Computed values

Task: estimate the r²SCAN ΔSCF on r²SCAN+rVV10 geometries result for a Ga atom (in C2H6Ga; bonded to H and C, and to 2 O of the surface) of the adsorbed product of the step O-GaEt2* → O-GaHEt* + CH2=CH2 (earlier: GaEt3 binds at O-H and loses Et as C2H6) on α-cristobalite SiO$_{2}$(101) surface with 4.9 single silanol groups per nm² (surface coverage 0.61 nm⁻²) (remark: not checked against measurements; the product may have lower forms).
Answer: shift in Ga 2p3/2 binding energy from Ga bonded to 3 C in gas-phase GaEt3 0.47 eV, initial-state part of the Ga 2p3/2 shift (relative to Ga bonded to 3 C in gaseous GaEt3) 0.74 eV and final-state (screening) part of the Ga 2p3/2 shift (relative to Ga bonded to 3 C in gaseous GaEt3) -0.27 eV

Q: What does r²SCAN molecular dynamics give for one impact of a neutral 25 eV Ar atom on fluorinated ($\bar{1}$11) surface of monoclinic HfO$_{2}$ with 18.3 fluorine atoms per square nanometer (incident at 30° from the normal, on a line that passes 1.02 Å from F 1.2 Å above the top and 1.97 Å from F 1.0 Å above the top, slab at 0 K, at the moment of the greatest force on the projectile) (remark: the total energy wasn't well conserved; one trajectory, not a mean)?
A: The kinetic energy of the projectile is 15.48 eV.